Task: estimate the DFT-PBEsol result for Ti-doped t-Hf₀.₅Zr₀.₅O₂ (P42/nmc, 6.25% Ti on cation sites) (stress-free, one quasi-random Hf15Zr15Ti2O64 cell) (remark: the same calculation in r2SCAN+rVV10 missed its lab check).
Answer: energy relative to the polar orthorhombic Pca2_1 phase 40.2 meV per formula unit

Task: estimate the DFT-HSE06 result for the V_Si-O_C associate in 3C-carborundum (3C polytype, charge -1, spin 1/2, about Cs symmetry, nucleus: C with 3 Si at 1.83 Å, with the most spin).
Answer: smallest-magnitude principal component of the carbon-13 HFC tensor 73.4 MHz, intermediate-magnitude principal value of the ¹³C hyperfine tensor 73.7 MHz, largest-magnitude principal value of the ¹³C hyperfine tensor 247 MHz and core-polarization correction to the ¹³C Fermi-contact hyperfine coupling -66.0 MHz

Q: What does ωB97M-V//ωB97X-D3(BJ) give for the gas-phase ion-pair formation e⁻ + InMe3(SMe2) → InMe2(SMe2)⁺ + CH3⁻ + e⁻ (remark: not checked against measurements)?
A: The thermochemical threshold Eth(0 K) is 7.81 eV.

Task: estimate the DLPNO-CCSD(T)/CBS//B3LYP-D4 plus ωB97M-V/SMD solvation result for the aqueous-phase reaction of F⁻ with SiH(OH)₂–OSiH₃ (HSQ cluster model) that breaks the Si–O bond (3 further explicit waters, etchant at 1 mol/L, associative path) (remark: this method missed its lab check; the change with temperature is unreliable).
Answer: common logarithm of the transition-state theory (TST) rate per bond per second in 1 molar etchant at 80 °C 2.9

Q: What does LAK with a full core hole on r2SCAN geometries give for an O atom (neighbours Zn at 1.96 Å (which has 4 O), In at 2.03 Å (5 O), In at 2.13 Å (5 O); 2.53 Å from the defect) at an O vacancy (charge +2; the missing O was bonded to 4 In; nearest metals In at 2.1 Å, In at 2.3 Å, In at 2.6 Å, In at 2.7 Å and Zn at 3.0 Å) in a-InZnO (In:Zn = 1:1) (1 eV broadening, energy scale calibrated to ZnO's measured peak) (remark: not checked against measurements; a learned potential made the glass; includes a lasting rearrangement of the glass)?
A: The O K-edge XANES peak height (absolute cross section, peak 1 of 2) is 0.81 Mb and the O K-edge XANES peak height (absolute cross section, 2nd of 2 peaks) is 0.54 Mb.

Task: estimate the DFT-PBEsol result for polar orthorhombic (Pca21) HfO2 (clamped to the polar phase's (111) plane at -3% biaxial strain, in its own lowest orientation) (remark: not checked against measurements).
Answer: calculated energy band gap 4.34 eV

Task: estimate the LAK on r2SCAN geometries result for In2O3 (Ia-3) with H on 4.17% of the O sites (1.9×10²¹ cm⁻³) (periodic array of neutral dopants, at the undoped r2SCAN lattice, no spin-orbit coupling) (remark: the same calculation in HSE06 missed its lab check).
Answer: optical (conductivity) effective mass of electrons 0.556 mₑ and plasma energy Ep without background dielectric screening 2.18 eV

Task: estimate the r2SCAN ΔSCF on r2SCAN+rVV10 geometries result for a surface Co atom (bonded to 7 Si, and to S of the adsorbate; 0.5 Å below the adsorbate-free surface's top heavy atom) beside intact adsorbed thiophene on CoSi₂(111) (bare, Si-Co-Si termination) (coverage 0.91 per nm²) (remark: its lab check passed, but had no case like this; its calibration, in a metal, may not carry over).
Answer: binding energy of the Co 2p3/2 photoemission line (zero at the Fermi level, calibrated using one measured line) 778.48 eV

Q: What does HSE06 on r2SCAN geometries give for an O atom (bonded to 1 In, 1 Ga and 1 Zn at 1.94 to 2.19 Å) in amorphous InGaZnO4 of low density (5.53 g/cm³) (defect-free, quenched sample 2) (remark: such values missed their lab check; a learned potential made the glass)?
A: The ¹⁷O quadrupolar coupling constant C_Q is -3.91 MHz.

Q: What does LAK on r2SCAN geometries give for an H atom (neighbours Ga at 1.71 Å (which has 5 O), In at 2.18 Å (3 O); nearest O at 2.56 and 2.67 Å) at an O vacancy holding two H (charge 0; as two H on metals; the missing O was bonded to 2 In and 1 Ga; nearest metals In at 1.8 Å, Ga at 2.1 Å, In at 2.4 Å, Ga at 3.1 Å and Zn at 3.4 Å) in amorphous In-Ga-Zn oxide (In:Ga:Zn = 3:1:2) (remark: such values missed their lab check, which had only other elements; a learned potential made the glass; includes a lasting rearrangement of the glass)?
A: The ²H quadrupolar coupling constant (C_Q) is 0.057 MHz and the electric field gradient asymmetry parameter is 0.21.

Q: What does HISS give for oxygen interstitial near the heterointerface of an amorphous HfO₂ film on amorphous In₃GaZn₂O₈ (5.8 Å into the amorphous In3GaZn2O8 from interface 2, bonded to 1 O at charge +2, bonded to 1 Ga + 2 In + 1 Zn at charge -2) (remark: one site in one model; a metastable level in HSE06; includes a wider rearrangement of the stack; the defect moves or rebonds away from this site; not converged with the cell's size; the same calculation in HSE06 missed its lab check)?
A: The E(+2/+1) − EV, with EV of amorphous In₃GaZn₂O₈ is 2.07 eV.

Q: What does PBE0-D3(BJ)//ωB97X-D3(BJ) give for the gas-phase dissociative electron attachment e⁻ + Ru(acac)(CO)2 → Ru(CO)2⁻ + acac (acac: acetylacetonato) (remark: not checked against measurements)?
A: The thermochemical threshold Eth(0 K) is 2.98 eV.

Q: What does rev-vdW-DF2 give for the elementary step CH₂* + O* → CH* + OH* on Ir(211) (remark: this method missed its lab check)?
A: The activation energy relative to the separately adsorbed reactants is 1.61 eV.

Task: estimate the LAK on r2SCAN+rVV10 geometries result for 2H-WS2 (P63/mmc) with P on 2.08% of the S sites (7.7×10²⁰ cm⁻³) (bulk layered crystal, periodic array of neutral dopants, at the undoped r2SCAN+rVV10 lattice, no spin-orbit coupling) (remark: the same calculation in HSE06 missed its lab check).
Answer: hole conductivity effective mass 0.802 mₑ and plasma energy Ep without background dielectric screening 1.15 eV

Q: What does DFT-r2SCAN give for the Pt_Si-In_Si associate in diamond cubic elemental silicon [Fd3̄m] (charge -1) (remark: such values missed their lab check; one k-point can split like atoms by about 0.3 eV; the frozen core may make Si's shifts 10 to 20% too large)?
A: The initial-state Si 2p BE shift vs. pristine bulk (one atom at 2.8 Å from the defect center, lower-valued of 2 distinct environments there) is -0.29 eV, the initial-state Si 2p core-level shift (CLS, binding-energy scale) from pristine bulk for one atom in the shell 2.8 Å from the defect center, higher in value of the shell's 2 site classes is -0.06 eV, the initial-state chemical shift of the silicon 2p binding energy for one atom 2.9 Å from the centre of the defect, referenced to the perfect lattice is -0.89 eV, the initial-state Si 2p core-level binding-energy shift relative to the perfect crystal, averaged over 2 atoms 3.2 Å from the defect center is -0.58 eV, the initial-state chemical shift of the silicon 2p binding energy for one atom 3.3 Å from the centre of the defect, referenced to the perfect lattice is -0.71 eV and the initial-state chemical shift of the silicon 2p binding energy for one atom 3.8 Å from the centre of the defect, referenced to the perfect lattice is -0.16 eV.

Q: What does PBEsol on HSE06 geometries give for a vacancy of Ga next to a vacancy of P in zinc-blende GaP [F-43m] (charge +2, spin 1, about Cs symmetry, nucleus: Ga with 4 P at 2.35 to 2.37 Å, 4.43 Å from the atom with the most spin, mean of 2 alike) (remark: the isotropic part lacks core polarization)?
A: The gallium-69 contact hyperfine constant is -11.9 MHz and the dipolar hyperfine coupling T(⁶⁹Ga) (A∥ = A_iso + 2T) is 0.97 MHz.